Calculations on MoNi2 [P6/mmm] with EAM (force field) yield a lowest optical phonon at the zone centre (negative if imaginary) of -28.14 cm⁻¹. With PET-OMAD-S (machine-learned potential), we obtain for InGa4P4Sb [Cm] a bulk modulus of 68 GPa. Calculations on CdZnHg2STe3 [Amm2] (-0.8% biaxial strain in the (001) plane) with PET-OMat-S (machine-learned potential) yield an energy relative to the unstrained cell of 0.532 meV/atom and a mean in-plane stress, positive in tension of -0.334 GPa. Calculations on Cd2Hg3SSeTe3 [Cm] with DFT-PBEsol yield a bulk modulus of 45 GPa. With DFT-HSE06, we obtain for Al2B2P3Sb [R3m] an electron effective mass of 0.36 electron masses. With B3LYP, we obtain for CsFeF6 [R-3m] a volume of 18.8 Å³ per atom. Calculations on HfTiCN [I41md] (on the lattice of HfZrCN) with DFT-PBEsol yield a phonon-limited resistivity at 300 K of 37.4 μΩ cm. With DFT-HSE06, we obtain for Rh2AgIn3 [P4/mmm] a computed band gap of 0.00 eV. Calculations on Co5PtNi2 [I4/mmm] with DFT-PBEsol yield a formation energy of -0.01 eV per atom. Calculations on Y3AlN [Pm-3m] with DFT (LDA) yield a formation energy of -1.13 eV per atom. With DFT-PBEsol, we obtain for Mg3MnSe2Te2 [R3m] (remark: not the ground state) a lowest optical phonon at the zone centre (negative if imaginary) of 27.58 cm⁻¹. With r²SCAN+SOC, we obtain for YZrGe [P4/nmm] a formation energy of -0.83 eV per atom. Calculations on Y2InAlN4 [P3m1] with DD-RSH-CAM yield a computed smallest direct gap of 2.201 eV. With DFT-r2SCAN, we obtain for Sr2Fe2OSe2F2 [I4/mmm] (remark: doubtful: two programs disagree under PBEsol) a density of states within about 0.2 eV of the Fermi level of 0.231 states/eV per atom and a spin polarisation near the Fermi level of -99.98 %. Calculations on Sr2IrNi2 [Immm] with AM05 yield a formation energy of -0.05 eV per atom. Calculations on CsK2InCl4 [P2/m] with DFT-HSE06 yield a computed smallest direct gap of 4.466 eV. Calculations on SrPbTeO6 [P312] with DFT-r2SCAN (remark: without LO-TO splitting) yield a highest zone-center phonon of 674 cm⁻¹. Calculations on Li3Zn [I4/mmm] with rSCAN yield a density of states within about 0.2 eV of the Fermi level of 0.370 states/eV per atom and a mean Fermi velocity of 8.850 10⁵ m/s. With DFT-HSE06, we obtain for Ba2AgCuSb2 [P-6m2] a lowest optical phonon at the zone centre (negative if imaginary) of 58.36 cm⁻¹. With DFT-r2SCAN, we obtain for TaBiV2O10 [Amm2] (on the lattice of TaNbV2O10) a lowest optical phonon at the zone centre (negative if imaginary) of -59.46 cm⁻¹, a mean electronic relative permittivity of 5.335 and a long-wavelength refractive index (mean over directions) of 2.310. With Stillinger-Weber (force field), we obtain for Cd3HgZn2Te3Se3 [Cm] a transverse speed of sound in a polycrystal of 1.972 km/s and an elastic Debye temperature of 213.7 K. With vdW-DF3-opt1, we obtain for YNbO4 [F-43m] an electron effective mass of 0.75 electron masses. Calculations on HRhS2 [Pmn21] with rVV10 yield a computed smallest direct gap of 0.429 eV. With DFT (LDA), we obtain for InAl3N3As [R3m] (+1.5% biaxial strain in the (0001) plane, other dimensions held) a density of states within about 0.2 eV of the Fermi level of 0.147 states/eV per atom, an energy relative to the unstrained cell of 4.789 meV/atom and a mean in-plane stress, positive in tension of 3.581 GPa. With DFT (LDA), we obtain for Na3Br2Cl [Cmcm] a volume of 22.9 Å³ per atom. Calculations on BaSrScNbO6 [Cm] (+1% biaxial strain in the (001) plane, other dimensions held) with DFT-r2SCAN yield an energy relative to the unstrained cell of 3.114 meV/atom and a mean in-plane stress, positive in tension of 3.599 GPa. With DFT-PBEsol, we obtain for FeCuN [P4/nmm] a magnetic moment of 0.66 μB per atom. With DFT-r2SCAN, we obtain for MnBeZn2O4 [I-42m] (-0.8% uniaxial strain along [110]) a lowest optical phonon at the zone centre (negative if imaginary) of 142.8 cm⁻¹. With DFT-r2SCAN, we obtain for Ca5NbO6 [C2/m] a lowest optical phonon at the zone centre (negative if imaginary) of 115.4 cm⁻¹. Calculations on LiSrP [P4/nmm] with DFT-PBEsol yield a volume of 21.1 Å³ per atom. Calculations on Mn3AuN [P-4m2] with DFT-PBEsol yield an elastic constant C33 of 263.7 GPa, an elastic constant C44 of 79.15 GPa, a highest zone-centre vibration of the computed cell of 641.9 cm⁻¹, a largest spin moment on one atom of 2.690 μB, a Poisson's ratio (Hill average) of 0.255 and a longitudinal speed of sound in a polycrystal of 4.838 km/s. Calculations on Cd3Zn2SeSTe3 [Cm] with r²SCAN+rVV10 yield a hole mass (harmonic mean over directions) of 0.247 m_e.